Simulation summary

hydroxylated (-111) surface of monoclinic HfO<sub>2</sub> with 2.3 terminal and 2.3 bridging OH groups per nm², W atom (in C12H30N4W; bonded to 4 N, and to 2 O of the surface) of reacted W(NtBu)2(NMe2)2 (turned into C12H31N4OW (with OH from the slab, on Hf and O)), coverage 0.57 per nm² by HSE06 ΔSCF on r2SCAN+rVV10 geometries (remark: not checked against measurements; other products may be lower; less sure for a transition metal in a compound) -> core-level W 4f7/2 binding-energy shift (relative to W bonded to 4 N in gaseous W(NtBu)2(NMe2)2) 0.39 eV
low-cristobalite SiO<sub>2</sub> (101) facet terminated by single silanols at 4.9/nm², W atom (in CH3Cl3W; bonded to C and 3 Cl, and to O of the surface) of the adsorbed product of the step O-WCl4* + AlMe3 → O-WMeCl3* + AlMe2Cl (earlier: WCl5 binds at O-H and loses Cl as HCl), coverage 0.61 per nm² by HSE06 ΔSCF on r2SCAN+rVV10 geometries (remark: not checked against measurements; the product may have lower forms; about the mean of a spin-split line; less sure for a transition metal in a compound) -> core-level W 4f7/2 binding-energy shift (relative to W bonded to 6 F in gaseous WF6) -5.63 eV
bare, unpassivated (110) InAs, W atom (in F5W; bonded to 5 F, and to As of the surface) of the adsorbed product of the step WF6 → WF5* + F*, coverage 0.64 per nm² by r2SCAN ΔSCF on r2SCAN+rVV10 geometries (remark: not checked against measurements; the product may have lower forms; less sure, as electrons probably drifted into a level that the hole pulls down; less sure for a transition metal in a compound) -> core-level W 4f7/2 binding-energy shift (relative to W bonded to 6 F in gaseous WF6) -5.86 eV, final-state (screening) part of the W 4f7/2 shift (relative to W bonded to 6 F in gaseous WF6) -4.20 eV
bare, unpassivated (10-10) AlN, W atom (in C10H24N3W; bonded to 3 N, and to 3 N and Al of the surface) of reacted W(NtBu)2(NMe2)2 (split into C10H24N3W (on Al and N) and C2H6N (on Al)), coverage 0.59 per nm² by PBEsol ΔSCF on r2SCAN+rVV10 geometries (remark: not checked against measurements; other products may be lower; less sure, as electrons probably drifted into a level that the hole pulls down; less sure for a transition metal in a compound) -> core-level W 4f7/2 binding-energy shift (relative to W bonded to 4 N in gaseous W(NtBu)2(NMe2)2) 0.81 eV
β-Si3N4(0001) with 6.0 NH2 and 6.0 NH per nm², W atom (in Cl3H3N2W; bonded to N and 3 Cl, and to N of the surface) of the adsorbed product of the step N-WCl4* + N2H4 → N-WCl3(NHNH2)* + HCl (earlier: WCl5 binds at N-H and loses Cl as HCl), coverage 0.67 per nm² by PBEsol ΔSCF on r2SCAN+rVV10 geometries (remark: not checked against measurements; the product may have lower forms; about the mean of a spin-split line; less sure for a transition metal in a compound) -> core-level W 4f7/2 binding-energy shift (relative to W bonded to 6 F in gaseous WF6) -8.42 eV
bare Si<sub>0.5</sub>Ge<sub>0.5</sub>(100) slab with surface dimers buckled in a p(2 × 2) pattern, W atom (in F5W; bonded to 5 F, and to 2 Ge of the surface) of reacted WF6 (split into F5W (on Ge and Si) and F (on Si)), coverage 0.82 per nm² by r2SCAN ΔSCF on r2SCAN+rVV10 geometries (remark: not checked against measurements; one random arrangement of the alloy; other products may be lower; less sure, as electrons probably drifted into a level that the hole pulls down; less sure for a transition metal in a compound) -> core-level W 4f7/2 binding-energy shift (relative to W bonded to 6 F in gaseous WF6) -6.24 eV, final-state (screening) part of the W 4f7/2 shift (relative to W bonded to 6 F in gaseous WF6) -4.22 eV
bare, unpassivated (110) NiAl, W atom (bonded to 6 Cl, and to 2 Ni and 2 Al of the surface) of intact adsorbed WCl6, coverage 1.08 per nm² by PBEsol ΔSCF on r2SCAN+rVV10 geometries (remark: not checked against measurements; partly dissociated, with a bond stretched by over 18%; may be in another magnetic state; at best metastable, as a reacted form is lower; less sure for a transition metal in a compound) -> core-level W 4f7/2 binding-energy shift (relative to W bonded to 6 Cl in gaseous WCl6, after adding the adsorbate-free surface's work function) -5.22 eV
bare GaN(10-10), W atom (bonded to 6 F, and to N of the surface) of intact adsorbed WF6, coverage 1.01 per nm² by PBEsol ΔSCF on r2SCAN+rVV10 geometries (remark: not checked against measurements; partly dissociated, with a bond stretched by over 18%; less sure, as electrons probably drifted into a level that the hole pulls down; less sure for a transition metal in a compound) -> core-level W 4f7/2 binding-energy shift (relative to W bonded to 6 F in gaseous WF6) -4.29 eV
clean Rh(111) surface, W atom (in Cl3W; bonded to 3 Cl, and to 4 Rh of the surface) of the adsorbed product of the step WCl4* → WCl3* + Cl* (earlier: WCl5 dissociates at its bond to Cl), coverage 1.01 per nm² by RPBE ΔSCF on r2SCAN+rVV10 geometries (remark: not checked against measurements; the product may have lower forms; less sure for a transition metal in a compound) -> core-level W 4f7/2 binding-energy shift (relative to W bonded to 6 F in gaseous WF6, after adding the adsorbate-free surface's work function) -7.89 eV
bare, unpassivated (110) GaAs, W atom (bonded to 6 F, and to As of the surface) of intact adsorbed WF6, coverage 0.74 per nm² by HSE06 ΔSCF on r2SCAN+rVV10 geometries (remark: not checked against measurements; less sure, as electrons probably drifted into a level that the hole pulls down; less sure for a transition metal in a compound) -> core-level W 4f7/2 binding-energy shift (relative to W bonded to 6 F in gaseous WF6) -4.95 eV
gaseous tungsten hexachloride (WCl6), W atom (bonded to 6 Cl), isolated molecule by all-electron r2SCAN ΔSCF on r2SCAN+rVV10 geometries (remark: its lab check passed, but lacked some of these elements; less sure for a transition metal in a compound) -> core-level W 4f7/2 binding-energy shift (relative to W bonded to 6 F in gaseous WF6) -2.75 eV